r2SCAN run on YSc2Ag in Immm, #71 finished: CIELAB lightness L* = 77, CIE 1976 a* coordinate = -2, color parameter b* = 5, colour coordinate C* (CIELAB) = 5
r2SCAN+rVV10 run on BaSrAg2Bi2 in P-3m1, #164 finished: CIELAB lightness L* = 77, CIE 1976 a* coordinate = -1, color parameter b* = 0.00, colour coordinate C* (CIELAB) = 1